formula & symmetry & case & functional & remark & result \\
\hline
vacancy-compensated ZB GaN (4.17% of cation sites and 4.17% of N sites vacant) & - & no applied stress or strain, modeled with a Ga$_{46}$N$_{46}$ cell & LDA & - & lattice constant a 4.470 Å \\
bare, distorted (100) surface of cubic TaN & - & surface Ta atom (bonded to 4 N, and to N of the adsorbate; 0.6 Å below the adsorbate-free surface's top heavy atom) beside reacted trisilylamine (split into SiH2 (on N and Ta), 3 × H (on Ta) and H4NSi2 (on N and Ta)), 0.65 nm⁻² coverage & RPBE ΔSCF on r²SCAN+rVV10 geometries & its lab check passed, but had no case like this; the thin slab distorts; the surface is metastable, as it has a lower form; the slab is probably too thin, so it may be 0.4 eV off; other products may be lower & core-level Ta 4f7/2 binding-energy shift (relative to the substrate's own line) -0.44 eV \\
Rh$_{65}$Al$_{35}$ in amorphous form & - & rapidly cooled from the liquid state & PBEsol & a learned potential made the glass & density 9.14 g/cm³ \\
α-cristobalite SiO2(101) with 4.9 F per nm² & - & ligand transfer F* + Si(CH3)4 → CH3* + SiF(CH3)3, which hands CH3 to a top Si atom (originally bonded to 3 O and 1 F), 1.63 nm² cell & r²SCAN+rVV10 & - & Bader charge of the reacting F atom at the transition state -0.88 e; Bader charge of the reacting C atom at the transition state -0.89 e \\
gas-phase dissociative ionization e⁻ + SiMe3(NHSiMe3) → SiMe2(NHSiMe3)⁺ + CH3 + 2 e⁻ & - & - & CCSD(T)//ωB97X-D3(BJ) & not checked against measurements & thermochemical threshold energy at 0 K 9.39 eV \\
gaseous CHCCHO & - & 10 Pa mixed with 100 Pa of N$_{2}$ & unimolecular rate theory on CCSD(T)//PBE0-D3(BJ) & the same calculation in ωB97M-V missed its lab check on main-group rates; faster routes may be missing & log10 of an upper bound on the total one-step unimolecular decomposition rate in s⁻¹ (100 °C) -36.6; log10 of an upper bound on the total one-step unimolecular decomposition rate in s⁻¹ (200 °C) -25.6; log10 of an upper bound on the total one-step unimolecular decomposition rate in s⁻¹ (300 °C) -18.5; log10 of an upper bound on the total one-step unimolecular decomposition rate in s⁻¹ (400 °C) -13.7 \\
pair of neutral O and Cu atoms in vacuum & - & ΔE = E$_{pair}$ − ΣE_atom, lowest electronic state identified & scalar-relativistic MP2 & not checked against measurements; less sure, as one determinant describes the pair poorly & interaction energy (1.5 Å apart) -1.330 eV \\
diamond-cubic Ge & Fd-3m & interstitial P, with the pure elements as reservoirs & r²SCAN with HSE06 band edges & an unsure finite-size correction; a lower state may be missing; not checked against measurements & formation energy with Fermi level in mid gap 3.52 eV; most stable charge with Fermi level in mid gap 0.00 e \\
the reaction MoO2* → MoO* + O* on Mo(321) & - & - & r²SCAN+rVV10//rev-vdW-DF2 & the same calculation in rev-vdW-DF2 missed its lab check & activation barrier from the adsorbed reactant 0.96 eV \\
tantalum & #229 & unsupported Ø 1.09 nm nanowire with [110] axial orientation, made, periodic cell containing 24 atoms & PBEsol on rescaled r²SCAN geometries & functionals differ widely on its moments & density of states at the Fermi level 1.14 states/(eV atom) \\
gaseous GeS2 & - & name: germanium disulfide & ωB97X-D3(BJ) & - & harmonic wavenumber (mode 1 of 4 in ascending order) 140 cm-1; harmonic wavenumber (mode 2 of 4 in ascending order) 140 cm-1; harmonic wavenumber (mode 3 of 4 in ascending order) 515 cm-1; harmonic wavenumber (mode 4 of 4 in ascending order) 693 cm-1 \\
F at 7 atoms per nm² sandwiched between hcp Ru(0001) leads & - & listed in order from bottom to top, close-packed rows aligned in plane & r²SCAN & an idealized interface & mean Bader charge of the interlayer's F atoms -0.67 e; shortest F-Ru distance 2.04 Å \\
gaseous (CF3)2CHOH & - & name: hexafluoroisopropanol & ωB97M-V//ωB97X-D3(BJ) & - & O 2p share of the orbital emptied by vertical ionization 62 %; F 2p share of the orbital emptied by vertical ionization 17 %; C 2p share of the orbital emptied by vertical ionization 15 %; root-mean-square radius of the orbital emptied by vertical ionization 1.6 Å \\
zinc-blende boron phosphide & - & Sn$_{P}$ defect, N$_{defect}$ = 1e20 cm^-3, charge state -1, free-carrier scattering omitted & r²SCAN + T-matrix and Boltzmann transport & this method missed its lab check on dopants that give free carriers & lattice thermal conductivity at 300 K (free paths limited by boundaries to 20 nm) 27.1 W/(m K); lattice thermal conductivity at 300 K (free paths limited by boundaries to 100 nm) 58.6 W/(m K); lattice thermal conductivity at 300 K (free paths limited by boundaries to 1000 nm) 91.5 W/(m K) \\
P21/c monoclinic phase of Hf$_{0.5}$Zr$_{0.5}$O$_{2}$ with Al dopants at 6.25% of cation sites and charge-neutralizing O vacancies at 1.56% of sites & - & ε$_{xx}$ = ε$_{yy}$ = +3% referred to the polar phase's (111) plane, this phase's own lowest-energy orientation, one SQS realization, Hf$_{15}$Zr$_{15}$Al$_{2}$O$_{63}$ & LDA & not checked against measurements & mean static permittivity (at fixed strain) 20.7; static permittivity normal to the film (at fixed strain, with its long axis at about 55° to the film's normal, its twofold axis at about 55° to the film's normal and the normal within its obtuse angle) 19.0; mean optical permittivity 5.16; lowest principal static permittivity (at fixed strain) 16.8; middle principal static permittivity (at fixed strain) 20.5; highest principal static permittivity (at fixed strain) 24.7 \\
gas-phase dissociative ionization e⁻ + WF5(OSiMe3) → WF4(OSiMe3)⁺ + F + 2 e⁻ & - & - & r²SCAN-D4//ωB97X-D3(BJ) & not checked against measurements & thermochemical threshold energy at 0 K 12.40 eV \\
interstitial H near the interface of monoclinic HfO2(001) on amorphous SiO2 & - & 4.7 Å into the monoclinic HfO2 from interface 1, bonded to 1 O at charge +1, bonded to 3 Hf at charge -1 & HSE06 & one site in one model; a metastable level; the H stays a proton, with its electrons on the stack's own atoms; this method missed its lab check & transition level above valence band of amorphous SiO2 (0/-1) 3.30 eV; transition level below conduction band of amorphous SiO2 (0/-1) 4.17 eV \\
amorphous mixed oxide of indium, gallium and zinc in the atomic proportions 2:1:3 & - & In atom (bonded to 6 O; 3.00 Å from the defect) at an O vacancy holding two H (charge +2; as one H on metal and a hydroxyl; the missing O was bonded to 1 In and 2 Zn; nearest metals Zn at 1.9 Å, In at 2.2 Å, Zn at 2.4 Å, In at 3.1 Å and Zn at 3.6 Å) & HSE06 on r²SCAN geometries & such values missed their lab check, which had only other elements; a learned potential made the glass & quadrupole coupling C_Q of ¹¹⁵In -107 MHz \\
Ti-alloyed polar Pca2₁ ZrO$_{2}$ with Ti on 6.25% of cation sites & - & ε = +2% (biaxial), (111) film, Zr$_{30}$Ti$_{2}$O$_{64}$ SQS supercell, uniform P reversal, oxygen moving across the cation planes via a Pbcm structure & LDA & not checked against measurements & switching barrier 143.9 meV per formula unit; energy of the reversed state relative to the start, with the dopants left in place 3.9 meV per formula unit; spontaneous polarization (half the charge switched along c) 71.8 μC/cm² \\
reaction Al(CH3CH(CH2)CH3)3* + Ni(tmeda)Cl2* → Al(CH3CH(CH2)CH3)3Cl* + Ni(tmeda)Cl* on Al/Ni-terminated NiAl(110) & - & tmeda: tetramethylethylenediamine & r²SCAN+rVV10//rev-vdW-DF2 & this method puts whole depositions too far uphill & reaction energy (each species adsorbed separately) -0.49 eV \\
Ga dangling bond back-bonded to three N atoms near the SiO$_{2}$/GaN(1$\bar{1}$00) interface & - & at a depth of 0.6 Å in the GaN from interface 1 & HISS & one site in one model; shallow levels aren't counted & stable charge with the Fermi level at the VBM of GaN 1 e; stable charge with the Fermi level at the CBM of GaN 0.00 e \\
amorphous mixed oxide of indium, gallium and zinc in the atomic proportions 1:3:6 & - & O atom (bonded to 1 Ga and 2 Zn; 2.80 Å from the defect) at an O vacancy holding two H (charge 0; as two H on metals; the missing O was bonded to 1 Ga and 3 Zn; nearest metals Ga at 1.9 Å, Zn at 2.0 Å, Zn at 2.0 Å, Zn at 2.3 Å and Ga at 3.4 Å) & r²SCAN & not checked against measurements; a learned potential made the glass; with the core hole its sign may differ & initial-state O 1s binding-energy shift (relative to its element's mean in the defect-free film) -0.66 eV; initial-state O 1s binding-energy shift (relative to the same atom without the defect) 0.06 eV \\
gas-phase dissociative ionization e⁻ + In(EtCp)Me2 → InMe2 + EtCp⁺ + 2 e⁻ & - & - & r²SCAN-D4//ωB97X-D3(BJ) & not checked against measurements; a ground state's spin is unsure & thermochemical threshold energy at 0 K 10.12 eV \\
an isolated pair of neutral Pt and Au atoms & - & lowest electronic state found, relative to the separate atoms & scalar-relativistic r²SCAN & not checked against measurements; lacks spin-orbit coupling, which matters here & interaction energy (1.2 Å apart) 138.5 eV; interaction energy (1.3 Å apart) 88.63 eV; interaction energy (1.4 Å apart) 55.99 eV; interaction energy (1.5 Å apart) 34.80 eV; interaction energy (1.6 Å apart) 21.04 eV; interaction energy (1.8 Å apart) 6.283 eV \\
titanium disilicide & #70 & Rh diffusion by exchange with a vacancy, occupying the Ti lattice site, associated with a missing Ti atom, lattice constants in the order c > b > a & PBEsol on r²SCAN geometries & the same calculation in r2SCAN missed its lab check; an upper bound & activation energy of diffusion at a fixed vacancy concentration 3.69 eV \\
clean (110) facet of W & - & reaction [C4H7O]* + Ru(EtCp)2 → EtCp* + [C4H7O]Ru(EtCp)* (Ru(EtCp)2 = bis(ethylcyclopentadienyl)ruthenium) at a full inhibitor layer of butanal (bound by butanal → C4H7O* + ½ H2; 4.0 per nm²), 1.48 nm² periodic slab model & r²SCAN+rVV10 & not checked against measurements; from a constrained structure, not a true saddle & transition-state energy (relative to the separated reactants) 4.92 eV; activation barrier (from the adsorbed state) 5.60 eV \\
free-standing rs-ZnO(110) (bulk space group Fm-3m, thickness of 9 cation layers) & - & nothing adsorbed on either face & r²SCAN+rVV10 & not checked against measurements & surface stress along the cell's 3.01 Å edge (positive if tensile) -2.38 N/m; surface stress perpendicular to the cell's 3.01 Å edge (positive if tensile) 6.92 N/m; magnitude of the shear surface stress along the cell's 3.01 Å edge 0.01 N/m \\
F-terminated TiN(111) (a full F monolayer on the sites of the next N layer) & - & HfCl4 adsorbed, 0.93 nm² periodic slab model & RPBE//r²SCAN+rVV10 & not checked against measurements & molecular adsorption energy (negative if bound) 0.26 eV \\
SiO$_{2}$-capped Si$_{0.75}$Ge$_{0.25}$(110) pseudomorphically strained to silicon & - & Si atom (bonded to 4 O at 1.59 to 1.81 Å; 3.1 Å from the defect's centre; 5.0 Å into the amorphous SiO2 from the interface) at a Si dangling bond (backed by three O) (charge +1; 4.0 Å into the amorphous SiO2 from the interface) in a stack & r²SCAN ΔSCF on HSE06 geometries & atoms' shifts narrowly missed their lab check; one small model of the interface; atoms move off their sites; a final state kept from drawing electrons into an empty level; the frozen core made Si's shifts 12% too large in test molecules & core-level Si 2p binding-energy shift (relative to the same atom without the defect) 1.46 eV \\
acid dissociation [HfCl(OH)$_{3}$(H$_{2}$O)$_{2}$] ⇌ [HfCl(OH)$_{4}$(H$_{2}$O)]⁻ + H⁺ in water & - & - & ωB97M-V/SMD//B3LYP-D4 with 12 explicit outer waters & this method missed its lab check; the method's mean absolute error on like measurements is 1.6 log units & pKa at 25 °C 5.1; standard Gibbs energy of reaction at 25 °C 29.2 kJ/mol \\
Br atom loss from gaseous GeBr$_{3}$ to form GeBr$_{2}$ & - & - & CCSD(T)//ωB97X-D3(BJ) & not checked against measurements & bond dissociation energy at 0 K 1.42 eV \\
a C dangling bond (backed by three Si, a C adatom on the hollow site) near the interface of SiO2 on the polar faces of 4H-SiC (model 3) & - & 0.4 Å into the amorphous SiO2 from interface 1, the Si face, (0001), of 4H-SiC against SiO2 & TASK & one site in one model; one charge is only metastable; the same calculation in HSE06 missed its lab check & transition level above valence band of 4H-SiC (+1/0) -0.20 eV \\